First-principles data

crystal  system  theory  remark  result
La in place of Hf at the 180° domain wall on (010) in polar orthorhombic (Pca21) Hf0.5Zr0.5O2  with the tetragonal pattern reversed and the polar layers in register, which is locally Pbca, cations ordered in planes that alternate along c, charge -1, defect at (0, 0, 0) of the non-polar parent's cell, one defect per 53 Å² of wall  PBEsol on r2SCAN+rVV10 geometries  not checked against measurements; uncorrected for its images' field, which can attract the wall  binding energy to the wall (positive if they attract) 0.071 eV; size of its energy difference between the two domains 0.000 eV
2H-stacked MoS2 (P63/mmc) in which vanadium substitutes for 4.17% of the molybdenum atoms (impurity density 7.7×10²⁰ cm⁻³)  neutral dopants periodically arranged in the layered bulk, cell fixed to the undoped r2SCAN+rVV10 one, spin-orbit interaction omitted  HSE06 on r2SCAN+rVV10 geometries  not checked against measurements  number of free holes per dopant 1; computed band gap of the undoped host 1.489 eV
Mg_In + H near the interface of amorphous HfO2 on amorphous In2O3  3.0 Å from interface 1 on the amorphous In2O3 side  DFT-r2SCAN  one site in one model; includes a wider rearrangement of the stack; not checked against measurements  passivation reaction energy (negative if exothermic) exchanging atoms with H2 molecules (Fermi level at mid-gap of amorphous In2O3) -2.46 eV
gas-phase reaction RuCp(SiH3)(CO)2 → RuCp(SiH3)(CO) + CO  -  a collision-limit estimate on CCSD(T)//PBE0-D3(BJ)  not checked against measurements  log10 of an upper bound on the high-pressure rate constant in s⁻¹ (200 °C) -1.5; log10 of an upper bound on the high-pressure rate constant in s⁻¹ (300 °C) 2.0; log10 of an upper bound on the high-pressure rate constant in s⁻¹ (400 °C) 4.4
a-Al2O3 surface, F surface density 7.2 nm⁻²  reaction Al* + 3 F* + 2 SiI4(g) → Al vacancy + AlFI2(g) + 2 SiFI3(g) at a top Al atom (originally bonded to 2 O and 2 F), A = 1.11 nm² per surface cell  rev-vdW-DF2//r2SCAN+rVV10  r2SCAN+rVV10 missed its lab check on which materials etch; one patch of a glass that a learned potential made; the surface is metastable, as it has a lower form  overall reaction energy per atom removed 2.45 eV
gaseous Ir(chd)⁺  singlet, cation of: (1,3-cyclohexadiene)iridium  ωB97X-D3(BJ)  -  zero-point energy 3.451 eV
gas-phase dissociation InHMeCl → InHMe + Cl  -  r2SCAN-D4//ωB97X-D3(BJ)  not checked against measurements  bond dissociation energy at 0 K 4.24 eV
amorphous Si3N4 with 4.3 NH2 and 4.3 NH per nm²  reaction GeH4 → GeH3* + H* (with the H going to the surface's N, opening one of the surface's Si-N bonds), 1.16 nm² cell  r2SCAN+rVV10  its edge-sharing tetrahedra may be unusually reactive; one patch of a glass that a learned potential made; the slab has a lower form  length of the new H-N bond in the product 1.01 Å; length of the new Ge-Si bond in the product 2.37 Å
bond scission of adsorbed CCHCHCHC that gives CCHCCHC* and H* on ruthenium (0001)  -  rev-vdW-DF2  this method missed its lab check  activation barrier from the adsorbed reactant 1.16 eV
Si(100)-(2×1):Cl with one Cl per dimer Si atom  one impact of a neutral 5 eV Cl atom, incident along the normal, aimed at a point 0.1 Å from the highest Si atom, on a line that passes 0.75 Å from Cl 1.9 Å above the top and 0.10 Å from Si at the top, slab at 0 K  r2SCAN molecular dynamics  not checked against measurements; one trajectory, not a mean  relaxed depth of the Cl that stays (below the host's highest atom, negative above it) -2.2 Å; number of the slab's bonds left broken (between the atoms that remain, after relaxing) 1; number of new bonds in the slab (between the atoms that remain, after relaxing) 0.00
Si–Si oxidation by HO2⁻(aq) in silicon modeled as the SiH2(OH)-SiH2OH cluster  3 more waters included explicitly, 1 mol dm⁻³ etchant, oxidation proceeds stepwise  r2SCAN-D4/SMD//B3LYP-D4  this method missed its lab check  Gibbs energy of the reactant complex relative to the separated reactants (25 °C) -25.8 kJ/mol; Gibbs energy of the first transition state relative to the separated reactants (Si-O forms, 25 °C) 4.9 kJ/mol; Gibbs energy of the intermediate relative to the separated reactants (adduct, 25 °C) -13.0 kJ/mol; Gibbs energy of the second transition state relative to the separated reactants (Si-O forms, Si-Si breaks, O-O breaks and H transfer, 25 °C) -19.7 kJ/mol; Gibbs energy of the product complex relative to the separated reactants (25 °C) -587.7 kJ/mol
amorphous-phase AlF3  reaction AlCl* + F* + SiCl4(g) → AlCl2* + SiFCl3(g) at a top Al atom (originally bonded to 5 F), A = 1.39 nm² per surface cell  ωB97M-V//r2SCAN+rVV10  not checked against measurements; one site of one small amorphous model  reaction energy of the ligand's uptake -0.08 eV
oxidation of the Ge-Si bond in the SiGe cluster model Ge(SiH3)(OH)2-SiH3 by aqueous peracetic acid  3 more waters included explicitly, 1 mol dm⁻³ etchant, oxidation proceeds stepwise  ωB97M-V/SMD//B3LYP-D4  this method missed its lab check  Gibbs energy of the product complex relative to the separated reactants (25 °C) -445.0 kJ/mol
bare (010) surface of NiSi (space group Pnma, b < a and b < c)  surface Si atom (bonded to 4 Ni and Si, and to Cl of the adsorbate; level with the adsorbate-free surface's top heavy atom) beside intact adsorbed AlMe2Cl, θ = 0.89 nm⁻²  RPBE ΔSCF on r2SCAN+rVV10 geometries  its lab check passed, but had no case like this; the thin slab distorts; the surface is metastable, as it has a lower form; at best metastable, as a reacted form is lower  core-level Si 2p3/2 binding energy (from the Fermi level, calibrated to one measured line) 100.25 eV; core-level Si 2p3/2 binding-energy shift (relative to the substrate's own line) 0.58 eV
TiN(111) covered by a complete O layer continuing the N sublattice, with H on one third of the O atoms  WF6 adsorbed, slab cell with a surface area of 0.93 nm²  transition-state theory on optB88-vdW//r2SCAN+rVV10  not checked against measurements; crowded by its periodic images; the adsorbed molecule is an ion  Arrhenius activation energy of molecular desorption (250 °C) 0.84 eV; log10 of the rate constant of molecular desorption in s⁻¹ (150 °C) 5.4; log10 of the rate constant of molecular desorption in s⁻¹ (250 °C) 7.3; log10 of the rate constant of molecular desorption in s⁻¹ (350 °C) 8.6; log10 of the rate constant of molecular desorption in s⁻¹ (450 °C) 9.5
4H-SiC (P63mc) with N on 1.56% of the C sites (7.6×10²⁰ cm⁻³)  periodic array of neutral dopants, site beside 4 Si (quasi-cubic), at the undoped r2SCAN lattice, site symmetry 3m, no spin-orbit coupling  DFT-r2SCAN  not checked against measurements; another form is close in energy, and other methods may prefer it; the Fermi level is uncertain  Fermi level above the conduction band edge 0.290 eV
gas-phase dissociative electron attachment e⁻ + Se(NHMe)2 → Se(NHMe) + NHMe⁻  -  PBE0-D3(BJ)//ωB97X-D3(BJ)  not checked against measurements  thermochemical threshold energy at 0 K 1.74 eV
Si–O bond cleavage in Si(OH)3-OSiH3 (a cluster model of SiO2) by HCl in aqueous solution  extra explicit H2O: 3, etchant: 1 M and preassociated, path: direct, adduct-free, not the lowest found  r2SCAN-D4/SMD//B3LYP-D4  this method missed its lab check  Gibbs energy barrier at 25 °C (largest rise from the reactants or any minimum reached first) 97.8 kJ/mol
AlMe3 adsorbed on α-cristobalite SiO2(101) with 4.9 Cl per nm²  coverage 0.61 per nm², intact  rev-vdW-DF2//r2SCAN+rVV10  not checked against measurements; at best metastable, as a reacted form is lower in r2SCAN+rVV10  adsorption energy (against half a free Al2Me6 molecule) 0.10 eV
V_O in a-In-Ga-Zn-O (In:Ga:Zn = 1:2:1)  N = 171 atoms, sample 3  DD-PBE0  a learned potential made the glass; not checked against measurements; the highest saddle's energy is only estimated; corrected for the glass's own relaxation  long-range migration barrier from the deepest site (charge +2) 1.61 eV
wurtzite GaN with 8.33% Mg and 8.33% Zr on the cation sublattice  fully relaxed Ga40Mg4Zr4N48 supercell, one special quasi-random structure  DFT-r2SCAN  not checked against measurements  longitudinal sound speed along c at open circuit 7.60 km/s
free pair of neutral selenium and silver atoms  lowest-energy state found, separate α and β spatial orbitals  scalar-relativistic Hartree-Fock  unlike r2SCAN's  net number of unpaired spins (0.35 Å apart) 3
Al(CH3)Br2 adsorbate on Al-terminated γ-TiAl (110)  -  detailed balance with unit sticking on rev-vdW-DF2  this method missed its lab check on binding energies; some starts fell apart, so it may be short-lived  log10 of the desorption rate constant in s⁻¹ (200 °C) -1.1; log10 of the desorption rate constant in s⁻¹ (300 °C) 2.0; log10 of the desorption rate constant in s⁻¹ (400 °C) 4.2
otherwise H-covered Si(001) with a (2×1) reconstruction  reaction SiH3Cl(g) → SiH2Cl* + H* (dissociative adsorption) at the two atoms of one dimer (bare Ge and bare Ge), lateral cell area of 2.36 nm²  transition-state theory on RPBE//r2SCAN+rVV10  r2SCAN+rVV10 missed its lab check on barriers  log10 of the rate of crossing the barrier in s⁻¹ (from the gas at 1 Torr, per free site, 400 °C) -2.7; log10 of the rate of crossing the barrier in s⁻¹ (from the gas at 1 Torr, per free site, 600 °C) -1.6; log10 of the rate of crossing the barrier in s⁻¹ (from the gas at 1 Torr, per free site, 800 °C) -0.8; log10 of the rate of crossing the barrier in s⁻¹ (from the gas at 1 Torr, per free site, 1000 °C) -0.3